formula	case	theory	remark	mean effective coordination number of Ge	mean bond length of Ge [Å]	mean Bader charge of Ge [e]	mean change in the bond vectors far from the dopants [Å]
freestanding Hf₀.₅Zr₀.₅O₂ membrane with (1̄11) faces and 6 cation layers, derived from the monoclinic P21/c polymorph	Hf and Zr in alternate planes, with 2 H2O taken up on each face, doped with 1 Ge for Hf per 44 Å² cell, dopants in the second cation layer at the face with the higher vacuum level before doping	r2SCAN+rVV10	not checked against measurements	5.7	1.923	2.51	0.01